Simulation summary

SOGGA gives the tetragonal ZnNi2Co(100) surface (I4/mmm, No. 139) (thickness t = 5.3 Å) a DOS within ~0.2 eV of EF of 1.342 states/eV per atom, a near-EF spin polarization of -73.16 % and a largest local spin magnetic moment μ_spin of 1.933 μB. PBEsol+SOC predicts that the (110) surface of Co3GaAl2 (P4/mmm) (4.0 Å film) has a workfunction of 4.75 eV. r²SCAN gives the orthorhombic NiYGeSi(001) surface (Cmcm, No. 63) (thickness t = 6.0 Å) a nearest-neighbor distance averaged over all atoms of 2.498 Å, a film thickness (nucleus to nucleus) of 4.321 Å and a smallest interatomic separation of 2.251 Å. r²SCAN predicts that rhombohedral Ir6Ta7 (R-3m, No. 166) has a DOS within ~0.4 eV of EF of 0.779 states/eV per atom. r²SCAN gives the simple cubic polonium(311) surface (thickness t = 8.0 Å) a surface energy per unit area of 0.22 J m⁻². PBEsol+SOC gives the tetragonal triuranium silicide(101) surface (I4/mcm, No. 140) (thickness t = 4.8 Å) a workfunction of 3.75 eV. r²SCAN predicts that As substituting for S (next to 4 Cd) in CdZnS2 (Pmm2) (1 in 12) (remark: doubtful) has a net spin magnetisation per cell of 0.328 μB and a largest local spin magnetic moment μ_spin of 0.081 μB. LDA predicts that Ag substituting for Cd in Cd2Zn3O5 (Imm2) (1 in 6) (remark: doubtful: it includes the strain energy of another functional's geometry) has an energy of substitution of 2.75 eV. GGA-PBEsol gives the orthorhombic CoNbTa(110) surface (Fmmm, No. 69) (thickness t = 4.3 Å) a DOS within ~0.2 eV of EF of 1.255 states/eV per atom. GGA-PBEsol gives the rhombohedral Zn3Cd2S3Se2(11-20) surface (R3m, No. 160) (thickness t = 4.0 Å) an ionization potential (IP) of 5.95 eV. r2SCAN+D3(BJ) gives a neutral Ge-on-S antisite (site 1 of 2) in Sn3GeS2Se6 (P3m1) (36-atom cell) an average outward displacement of the defect's nearest neighbors of -0.071 Å and a greatest distance moved by any host atom of 0.369 Å. GGA-PBEsol predicts that Cd_{Ga} (6-fold site) in monoclinic Ga9Cu2Y3 (C2/m, No. 12) (1 out of 18) has an energy of substitution of 0.41 eV. MACE-MPA-0 (machine-learned potential) gives a two-dimensional structure of Sn3Te2S4 a maximum zone-centre vibrational frequency of the computational cell of 268.7 1/cm. GGA-PBEsol predicts that the (110) surface of Y3CTe (Cmcm) (14.6 Å film) has a surface energy per unit area of 1.27 J m⁻². HSE06 gives triclinic Zn2Ag3CuSi2S8 (P1, No. 1) a formation energy of -0.61 eV per atom. mTASK gives Sb4S2SeTe3 (Cm) an electron effective mass of 0.38 m0. HSE06 predicts that monoclinic W2SeTe3 (Cm, No. 8) has a calculated band-gap energy of 1.27 eV. GGA-PBEsol predicts that the tetragonal AlInZr2(100) surface (I4/mmm, No. 139) (thickness t = 6.5 Å) has a calculated band-gap energy of 0.00 eV. LDA gives neutral He_{i} in trigonal Bi2CaO6 (P-31m, No. 162) (relative to the pure elements, supercell of 27 atoms) (remark: doubtful: it includes the strain energy of another functional's geometry) an energy of formation of 0.49 eV. GGA-PBEsol gives neutral v_{Al} (next to 2 As and 2 P) in orthorhombic Al2In3P3As2 (Imm2, No. 44) (relative to the pure elements, supercell of 30 atoms) an energy of formation of 4.31 eV. PBEsol+DMFT gives NbBr2I2 (Immm) a maximum long-time d-shell magnetic moment in the paramagnetic phase of 0.000 μB and a largest unscreened (instantaneous) d-shell local moment of 1.604 μB. PET-MAD-S 1.6 (machine-learned potential) predicts that orthorhombic SnAuCa4N2 (Amm2, No. 38) has an average volume per atom of 21.0 A^3/atom. PBEsol+DMFT gives hexagonal Fe3As (P63/mmc, No. 194) a maximum long-time d-shell magnetic moment in the paramagnetic phase of 1.860 μB, a largest unscreened (instantaneous) d-shell local moment of 2.374 μB and a mass enhancement factor of 5.093. HSE06 predicts that Ge_{P} (next to 4 In) in tetragonal GaInPAs (P-4m2, No. 115) (1 out of 8) has a calculated largest spacing between adjacent energy levels near the Fermi level of 0.661 eV, a calculated E_LUMO − E_HOMO of 0.000 eV and a largest local spin magnetic moment μ_spin of 0.229 μB.